First-principles data

wurtzite gallium mononitride [P6₃mc, no. 186], complex formed by a cadmium-for-gallium substitution and a silicon-for-gallium substitution, charge 0, atom: Cd with 4 N at 2.17 to 2.23 Å, part of the defect
functional: PBEsol ΔSCF on r2SCAN geometries
remark: such values missed their lab check, which had only other elements
Cd 3d core-level shift with respect to Cd_Ga in the -1 charge state: 0.50 eV

zinc-blende indium monophosphide, complex formed by a cadmium-for-indium substitution and a selenium-for-phosphorus substitution, charge 0, atom: Cd with 3 P at 2.52 Å and 1 Se at 2.77 Å, part of the defect
functional: r2SCAN ΔSCF
remark: such values missed their lab check, which had only other elements; one k-point can split like atoms by about 0.3 eV
Cd 3d core-level shift with respect to Cd_In in the -1 charge state: 0.50 eV
initial-state component of the Cd 3d XPS chemical shift, referenced to cadmium substituting for indium in the -1 charge state: 0.43 eV
final-state contribution to the Cd 3d core-level shift relative to Cd on the In site in charge state -1: 0.07 eV